compound; symmetry; case; method; surface energy σ [J/m^2]
Ni3Pt2Ga10; R-3m; (01-18) surface, no spin; DFT (r2SCAN); 1.2